DFT results

* hydroxylated wurtzite ZnO(10-10), with 3.0 terminal OH, 3.0 bridging OH and 3.0 H2O per nm² of surface, adsorbed product of the step O-H* + WF6 → O-WF5* + HF, adsorption density 0.75 nm⁻²: r2SCAN on r2SCAN+rVV10 geometries (remark: the product may have lower forms) adsorption-induced vacuum level shift ΔE_vac (relative to the surface without adsorbate) 0.92 eV
* bare monoclinic ZrO2(-111), intact adsorbed W(CO)6, coverage 0.75 per nm²: r2SCAN on r2SCAN+rVV10 geometries adsorption-induced vacuum level shift ΔE_vac (relative to the surface without adsorbate) 0.57 eV
* bare monoclinic HfO2(001), reacted hexafluoroacetylacetone (enol) (split into C5HF6O2 (on Hf and O) and H (on O)), coverage 0.95 per nm²: r2SCAN on r2SCAN+rVV10 geometries (remark: the surface is metastable, as it has a lower form; other products may be lower) adsorption-induced vacuum level shift ΔE_vac (relative to the surface without adsorbate) 0.61 eV
* pristine p(2×2)-reconstructed Ge(100) with buckled dimers, reacted PCl3 (split into Cl2P (on Ge) and Cl (on Ge)), adsorption density 0.78 nm⁻²: r2SCAN on r2SCAN+rVV10 geometries (remark: other products may be lower) adsorption-induced vacuum level shift ΔE_vac (relative to the surface without adsorbate) 0.33 eV
* SiO2 (amorphous, 4.1 surface OH per nm²), adsorbed product of the step O-H* + O-Zr(NEtMe)3* → (O)2Zr(NEtMe)2* + HNEtMe (earlier: Zr(NEtMe)4 binds at O-H and loses NEtMe as HNEtMe), adsorption density 0.69 nm⁻²: r2SCAN on r2SCAN+rVV10 geometries (remark: one small patch, and a learned potential made the glass; the surface is metastable, as it has a lower form; the product may have lower forms) adsorption-induced vacuum level shift ΔE_vac (relative to the surface without adsorbate) -0.34 eV